Calculated properties

With r2SCAN+rVV10, we obtain for a top In atom (originally bonded to 5 O) carrying 3 Cl and 2 CO (the surface has 3 H on its O atoms) on clean In2O3(111) surface of the bixbyite phase (periodic surface cell, 1.78 nm² in area) (remark: a state may be metastable) a Bader partial charge on the indium atom of 1.78 e, an overall QTAIM (Bader) charge of the ligands of -1.90 e, a displacement of the In atom toward the vacuum of 2.75 Å, a shortest In–surface bond length of 2.01 Å and a number of surface atoms still bonded to the In atom of 1.

With r2SCAN+rVV10, we obtain for a neutral In atom on Al's site in H-covered AlN(0001)-2×2 with N adatoms (simulation box cross-sectional area: 1.00 nm2) (remark: charges from the smooth valence density) a Bader charge of the In atom (in the top atomic layer (a covered site)) of 1.34 e, a Bader charge of the In atom (in the top atomic layer (a site that bears an adatom)) of 1.50 e, a Bader charge of the In atom (in the third atomic layer) of 1.50 e and a Bader charge of the In atom (in the fifth atomic layer) of 1.52 e.

Calculations on an In-on-Ga substitution in alpha-gallium oxide with DFT-r2SCAN yield a QTAIM charge of the In atom with the defect in the 0 charge state of 1.99 e.

With r2SCAN+rVV10, we obtain for an In-on-B substitution in h-boron nitride (space group P6_3/mmc, No. 194) (remark: this charge state isn't settled) a QTAIM charge of the In atom with the defect in the +2 charge state of 1.73 e.

With DFT-r2SCAN, we obtain for substitutional In in Si (silicon) (remark: may be far off, from a poor partition) a QTAIM charge of the In atom with the defect in the 0 charge state of 0.26 e and a QTAIM charge of the In atom with the defect in the -1 charge state of 0.22 e.

With r2SCAN+rVV10, we obtain for a neutral In atom on Ga's site in clean GaN(0001)-2×2 with Ga adatoms, strained by −3.0% in its plane (slab model with a 0.99 nm² lateral cell) a Bader charge of the In atom (in an adatom's place) of 0.08 e, a Bader charge of the In atom (in the top atomic layer (a site that bears an adatom)) of 0.88 e, a Bader charge of the In atom (in the top atomic layer (a threefold site)) of 1.28 e, a Bader charge of the In atom (in the third atomic layer) of 1.57 e and a Bader charge of the In atom (in the fifth atomic layer) of 1.58 e.

With r2SCAN+rVV10, we obtain for a top In atom (originally bonded to 6 F) carrying 2 HCOO (the surface has 2 F fewer) on (01-12) InF3 (periodic surface cell, 1.17 nm² in area) (remark: a state may be metastable) a Bader partial charge on the indium atom of 2.20 e, an overall QTAIM (Bader) charge of the ligands of -1.31 e, a displacement of the In atom toward the vacuum of 0.02 Å, a shortest In–surface bond length of 2.06 Å and a number of surface atoms still bonded to the In atom of 4.

Calculations on an In-on-Ca substitution in CaF2 (calcium fluoride) (space group Fm-3m, No. 225) with DFT-r2SCAN yield a QTAIM charge of the In atom with the defect in the +1 charge state of 2.22 e, a QTAIM charge of the In atom with the defect in the -1 charge state of 0.96 e and a QTAIM charge of the In atom with the defect in the -3 charge state of -0.40 e.

Calculations on In on Y's site in rhombohedral YOF (space group R-3m) with DFT-r2SCAN (remark: this charge state isn't settled) yield a QTAIM charge of the In atom with the defect in the +3 charge state of 2.10 e and a QTAIM charge of the In atom with the defect in the +2 charge state of 2.10 e.